DFT results

Compound & Symmetry & System & Functional & Result \\
\hline
La$_8$SnPb$_5$ & I$\bar{4}$ & - & SCAN & density of states within about 0.4 eV of the Fermi level 0.529 states/eV per atom \\
ordered Hf$_{0.5}$Zr$_{0.5}$ & P$\bar{6}$m2 & - & PBEsol & density of states within about 0.4 eV of the Fermi level 0.979 states/eV per atom \\
InScAlN3 & P3m1 & - & mBJ & calculated widest gap near the Fermi level 2.590 eV; calculated gap between filled and empty levels 2.590 eV \\
ordered W$_{0.5}$Mo$_{0.5}$Te$_2$ & Pmn2$_1$ & sheet, 3L & revPBE & density of states within about 0.2 eV of the Fermi level 0.239 states/eV per atom \\
SnGe2O6 & C2 & - & PBEsol & transverse speed of sound in a polycrystal 1.734 km/s; elastic Debye temperature 235.2 K \\
ordered Al$_{0.5}$In$_{0.5}$P & P$\bar{4}$m2 & - & WC & hole mass (harmonic mean over directions) 0.238 m_e; energy of mixing from AlP and InP in the F-43m structure 11.43 meV/atom \\
CeSn3 & Pm-3m & (111) surface, 10.9 Å film & r2SCAN+D3(BJ) & density of states within about 0.2 eV of the Fermi level 1.489 states/eV per atom \\
Rb2CaZnF6 & P4/mmm & - & PBE0@PBE & calculated widest gap near the Fermi level 8.062 eV; calculated gap between filled and empty levels 8.062 eV \\